Computed values

Task: estimate the HISS result for one added water molecule (whole or as two hydroxyls) in amorphous In-Zn oxide (In:Zn = 1:1) (at a site beside a void where it rests at charge 0 as two hydroxyls, with O bonded to Zn at 1.96 Å, In at 2.11 Å, and O bonded to In at 2.22 Å, In at 2.23 Å, In at 2.55 Å) (remark: a learned potential made the glass; not checked against measurements, and a related check on crystals missed; one site in one model).
Answer: energy of the dissociated state (two OH groups) relative to the molecular state -0.81 eV

Q: What does r²SCAN+rVV10//rev-vdW-DF2 give for RhCl(CO)2 adsorbed on Rh(211) (remark: the same calculation in rev-vdW-DF2 missed its lab check on binding energies; some starts fell apart, so it may be short-lived; the slab's lower magnetic state isn't used)?
A: The harmonic Gibbs free energy of adsorption at 10 Pa and 200 °C is -3.58 eV, the harmonic Gibbs free energy of adsorption at 10 Pa and 300 °C is -3.31 eV and the harmonic Gibbs free energy of adsorption at 10 Pa and 400 °C is -3.04 eV.

Task: estimate the HSE06 on r²SCAN geometries result for an O atom (neighbours Zn at 1.91 Å (which has 4 O), Zn at 1.97 Å (4 O), Zn at 2.01 Å (4 O), Ga at 2.15 Å (5 O); 2.49 Å from the defect) at interstitial H (charge 0; as H on metal; nearest metals Zn at 1.7 Å, In at 2.0 Å, Zn at 2.8 Å, Zn at 2.9 Å and Zn at 3.0 Å) in amorphous 2:1:3 indium-gallium-zinc oxide (remark: a learned potential made the glass; the structure isn't a minimum in HSE06; this form is never the stable one in HSE06).
Answer: ¹⁷O isotropic hfcc -16.0 MHz, smallest-magnitude ¹⁷O A-tensor principal component 0.5 MHz, ¹⁷O hyperfine coupling Ayy (intermediate-magnitude principal value) 0.7 MHz and largest-magnitude principal value of the ¹⁷O hyperfine tensor -49.1 MHz

Task: estimate the LAK result for C replacing O in amorphous HfO2 between platinum (111) electrodes (interface 1, 1.2 Å from the electrode's outermost plane, site bonded to 2 Hf and 1 Pt, 9.9×10¹³ /cm²) (remark: one site in one model; the defect moves or rebonds away from this site; includes another atom's leaving its site; run without spin).
Answer: electrons donated by the defect to the electrode (Bader) 1.43 and Bader charge on C 0.61 e

Task: estimate the LDA on rescaled PBEsol geometries result for the (6 5 -1) surface of Ta (space group Im-3m) (unreconstructed, vicinal to (110)) (remark: not checked against measurements).
Answer: surface formation energy 2.81 J/m²

Q: What does r²SCAN + SOC give for Pt5AgP (space group P4/mmm) (r2SCAN structure) (remark: the lattice has imaginary phonons at 295 K in one or more functionals)?
A: The Fermi velocity averaged over the Fermi surface is 4.60 ×10⁵ m/s.

Task: estimate the rev-vdW-DF2 result for pseudomorphic nickel on platinum (110) (remark: the same calculation in r2SCAN+rVV10 missed its lab check on wetting).
Answer: formation energy per atom of monolayer 1 relative to the unstrained bulk metal (negative = wetting) -0.16 eV, film growth energy per atom for monolayer 2, referenced to the relaxed bulk metal 0.59 eV, difference in surface energy between the 1 ML-covered and clean substrate, film atoms referenced to the bulk metal -0.23 J/m² and ΔE_bury per atom (first ML beneath one substrate layer) 0.22 eV

Task: estimate the ωB97M-V//ωB97X-D3(BJ) result for gaseous ReOBr (name: bromooxorhenium).
Answer: Re 5d contribution to the orbital from which the electron is removed in vertical ionisation 63 %, Re 6s contribution to the orbital from which the electron is removed in vertical ionisation 33 % and hole-orbital RMS radius (vertical ionisation) 1.4 angstrom

Q: What does DFT (r2SCAN) give for the chlorine-on-oxygen substitutional defect in amorphous indium-gallium-zinc oxide (In:Ga:Zn molar ratio of 3:2:1) (charge -1, as a chloride ion, with two electrons trapped near it, with Cl bonded to Zn at 2.34 Å, In at 2.59 Å, In at 2.91 Å) (remark: a learned potential made the glass; in a larger cell the conduction band may take its electrons)?
A: The highest local vibrational mode frequency of the defect (harmonic, frozen host) is 257 cm⁻¹ and the q_Bader of that Cl is -0.66 e.

Task: estimate the ωB97M-V//ωB97X-D3(BJ) result for the dipolar dissociation (DD) channel e⁻ + SiHClI → I⁻ + [SiHCl]⁺ + e⁻ (gas phase) (remark: not checked against measurements).
Answer: thermochemical threshold at 0 K 7.91 eV

Q: What does LC-ωPBE give for a Si dangling bond (backed by three N) near the interface of Si3N4 on the polar faces of GaN (1.0 Å into the amorphous Si3N4 from interface 2, the N face, (000-1), of GaN against Si3N4, total charge 0, reaction: Si• + H2 → Si-H + H) (remark: one path at one site in one model; the products have a lower arrangement; not checked against measurements)?
A: The FS energy referenced to the separated reactants, neutral dangling bond and gas-phase H2 is 0.52 eV.

Task: estimate the RPBE on rescaled rev-vdW-DF2 geometries result for subsurface N interstitial in Cu(100) (1.7 N/nm², most stable site at a depth of 2.15–4.3 Å) (remark: the same calculation in rev-vdW-DF2 missed its lab check on pure metals).
Answer: absorption energy of N relative to NH3(g) − 3/2 H2(g) (negative = exothermic) 3.08 eV and energy referenced to nitrogen adsorbed on the surface 1.30 eV

Q: What does DFT (r2SCAN) give for Ta replacing Si (Ta_Si) in ordered Ge0.25Si0.75 (space group P-4m2) (ordered alloy, 2g site coordinated by 2 Si and 2 Ge, mean distance 2.38 Å) (remark: the spin is unsure)?
A: The no. of unpaired electrons for defect charge +1 is 0.0, the no. of unpaired electrons for defect charge 0 is 1, the no. of unpaired electrons for defect charge -1 is 2, the on-site magnetic moment of Ta in the 0 charge state, integrated over the PAW sphere is 0.56 μ_B and the on-site magnetic moment of Ta in the -1 charge state, integrated over the PAW sphere is 1.00 μ_B.

Q: What does HSE06 on r²SCAN geometries give for an O atom (bonded to 1 In, 1 Ga and 1 Zn; to 1 In, 1 Ga and 2 Zn without the defect; 1.64 Å from the defect) at interstitial H (charge +1; as a hydroxyl; nearest metals Zn at 2.3 Å, Zn at 2.4 Å, Zn at 2.5 Å, In at 2.5 Å and In at 2.7 Å) in amorphous InGaZnO4 (remark: such values missed their lab check; a learned potential made the glass)?
A: The electric quadrupole coupling constant C_Q of the O-17 nucleus is 2.53 MHz.

Task: estimate the rev-vdW-DF2//r²SCAN+rVV10 result for the reaction Ru(EtCp)2 → C14H17Ru* + H* (by C-H scission, and then H2O leaves to the gas; Ru(EtCp)2 = bis(ethylcyclopentadienyl)ruthenium) at a full inhibitor layer of acetylacetone (enol) (bound by Hacac + OH* → C5H7O2* + H2O; 2.8 per nm²) on wurtzite CoO(0001) with 5.7 bridging OH per nm² (a model of cobalt's native oxide) (1.40 nm² cell) (remark: not checked against measurements; other bonds change too; this method nearly closes the oxide's gap).
Answer: adsorbed-product state energy with respect to the isolated reactants 1.39 eV and overall reaction energy, separated reactants to separated products 2.16 eV

Q: What does DFT (r2SCAN) give for wurtzite ZnO with Li on 4.17% of the cation sites and Ga on 4.17% of the cation sites (stress-free, one quasi-random Zn44Li2Ga2O48 cell, single domain) (remark: not checked against measurements)?
A: The piezoelectric constant e33 is 1.25 C/m2, the piezoelectric constant e31 is -0.63 C/m2, the piezoelectric constant e15 is -0.48 C/m2 and the effective thin-film piezoelectric coefficient e31,f is -1.25 C/m2.

Q: What does r²SCAN with HSE06 band edges + a polaron self-interaction correction give for Na replacing Si (Na_Si) in low quartz (SiO2) (growth conditions chosen to minimise the dopant's formation energy, chemical potentials of -2.66 eV (Na) and -6.86 eV (Si) referenced to the elements) (remark: not converged with the cell's size; not checked against measurements)?
A: The E_form at the VBM (q = -2) is 13.77 eV and the formation energy ΔEf with the Fermi level at the center of the bandgap is 5.98 eV.

Task: estimate the r²SCAN + Boltzmann transport with a constant mean free path result for B2 ScAl (space group Pm-3m) (r2SCAN-optimized geometry) (remark: this method missed its lab check; the bands' parts of the mean Hall coefficient nearly cancel, so unequal scattering could change even its sign).
Answer: initial slope dρ_H/dB of the ordinary Hall resistivity at 295 K (negative if electron-like) -0.689 ×10⁻¹⁰ m³/C

Q: What does optB88-vdW//PBE0-D3(BJ) give for the gas-phase reaction AlHF2 → AlF + HF (remark: the same calculation in ωB97M-V missed its lab check on main-group barriers)?
A: The enthalpy of activation at 298 K for a single step is 280.5 kJ mol⁻¹.

Q: What does r²SCAN on rescaled PBEsol geometries give for a free-standing 0.73 nm thick (110) film of Co (space group Fm-3m) (6 atomic layers) (remark: not checked against measurements)?
A: The formation energy per atom relative to the parent bulk crystal at 0 K is 0.494 eV/atom and the excess energy per unit nominal surface area at 0 K is 2.72 J/m².

Task: estimate the DFT-PBEsol result for wurtzite AlN with Y on 16.7% of the cation sites ((0001) film at +2% biaxial strain, one quasi-random Al40Y8N48 cell, lowest unconstrained path found for polarization reversal in 48 formula units) (remark: not checked against measurements).
Answer: energy barrier for polarization reversal 56.2 meV per formula unit

Task: estimate the r²SCAN-D4//ωB97X-D3(BJ) result for the reactant complex of the gas-phase reaction Hf(CH3O)(MeCp)2(CH3) + HOSiH2OSiH2OH → Hf(OSiH2OSiH2OH)(CH3O)(MeCp)2 + CH4 (singlet; second reactant: a molecular model of a pair of neighbouring silanols; surface modeled: silica) (remark: not checked against measurements).
Answer: enthalpy relative to the separated reactants at 298 K -57.8 kJ mol⁻¹

Q: What does HSE06 on r²SCAN+rVV10 geometries give for substitutional N_O defect at the (010) 180° domain wall of Pca2_1 Hf0.5Zr0.5O2 (with the tetragonal pattern reversed and the polar layers in register, which is locally Pbca, cations ordered in planes that alternate along c, at +1% biaxial strain across the polar axis, charge -1, defect at (0.25, 0.25, 0.25) of the non-polar parent's cell, 4-fold O site, one defect per 53 Å² of wall, wall moving with oxygen crossing the cation plane) (remark: not checked against measurements; uncorrected for its images' field, which can attract the wall)?
A: The Ea for the wall step through the defect, easier direction is 0.898 eV, the Eb (wall step through the defect, harder direction) is 0.930 eV, the maximum cumulative energy rise as the domain wall passes the defect, easier direction is 0.967 eV and the maximum cumulative energy rise as the domain wall passes the defect, harder direction is 1.008 eV.

Q: What does CCSD(T)//PBE0-D3(BJ) give for the gas-phase reaction La(OiPr)3 → LaH(OiPr)2 + Me2CO (remark: not checked against measurements)?
A: The reaction enthalpy ΔHr at T = 298 K is 233.3 kJ mol⁻¹.

Q: What does PBE0-D3(BJ)//ωB97X-D3(BJ) give for electron-impact cracking of SO2F2 gas to SO2F⁺ + F + 2e⁻ (remark: not checked against measurements)?
A: The thermochemical threshold at 0 K is 15.11 eV.

Task: estimate the DFT (r2SCAN) result for the Σ59 (553)[1-10] symmetric tilt grain boundary in bcc W (remark: not checked against measurements).
Answer: W_sep (work of separation) 4.95 J/m²

Q: What does PBE0-D3(BJ)//ωB97X-D3(BJ) give for the gas-phase dissociative electron attachment e⁻ + TiOBr2 → TiOBr + Br⁻ (remark: not checked against measurements)?
A: The thermochemical threshold at 0 K is 0.55 eV.

Task: estimate the r²SCAN + T-matrix and Boltzmann transport result for Ca on Si's site in 4H-SiC (space group P63mc) (4H polytype, quasi-cubic (k) Si site, charge +1, 3 unpaired electrons, no free-carrier scattering, 1e20 defects/cm³) (remark: this method missed its lab check on dopants that give free carriers; the defect's scattering is probably a little low; leaves out scattering by the defect's spin or reorientation).
Answer: 300 K lattice thermal conductivity k⊥c 163 W/m·K and lattice thermal conductivity along the c axis at 300 K 142 W/m·K

Q: What does r²SCAN ΔSCF on r²SCAN+rVV10 geometries give for a Si atom (in SiH3; bonded to 3 H, and to O of the surface) of reacted SiH4 (split into SiH3 (on O) and H (on Mo)) on Mo(110) surface with a 1/2 ML (2×1) oxygen overlayer in threefold sites (surface concentration Γ = 0.89 nm⁻²) (remark: its lab check passed, but had no case like this; other products may be lower)?
A: The Fermi-referenced Si 2p3/2 XPS binding energy calibrated to a single measured peak is 101.36 eV.

Q: What does r²SCAN ΔSCF on HSE06 geometries give for a Si atom (bonded to 1 H at 1.49 Å, 1 O at 1.62 Å and 2 Si at 2.30 to 2.32 Å; bonded to the added H; 2.6 Å into the Si from the interface) at a regular Si-Si bond with added 2 H (charge 0; 0.6 Å into the Si from the interface) in a stack of (001)Si/SiO2 structure (model no. 3) (remark: atoms' shifts narrowly missed their lab check; one small model of the interface; atoms move off their sites; a lower structure may be missing; the frozen core made Si's shifts 12% too large in test molecules)?
A: The Si 2p BE shift (zero at the mean line inside defect-free Si) is 0.82 eV.

Task: estimate the LAK + Boltzmann transport with a constant mean free path result for La7Rh3 (space group P63mc) (r2SCAN structure) (remark: not checked against measurements).
Answer: Δρ⊥/ρ0 (orbital, averaged over three axes, Bλ = 100 T·nm) 6.7 %, Δρ⊥/ρ0 (orbital, averaged over three axes, Bλ = 1000 T·nm) 140 %, orbital LMR at B × MFP = 100 T nm (mean of three axes) 2.5 % and orbital LMR at B × MFP = 1000 T nm (mean of three axes) 34 %

Q: What does r²SCAN + transition-state theory with a kT/h prefactor give for a near-interfacial V_O center in the Al2O3 (amorphous)/β-Ga2O3(-201) stack (1.4 Å into the amorphous Al2O3 from interface 1, total charge +1, reaction: H in the O vacancy → the vacancy + H on a nearby anion) (remark: one path at one site in one model; not checked against measurements)?
A: The decadic logarithm of the forward rate constant in 1/s, corrected for zero-point energy, at 125 °C is -23.1 and the decadic logarithm of the forward rate constant in 1/s, corrected for zero-point energy, at 400 °C is -8.2.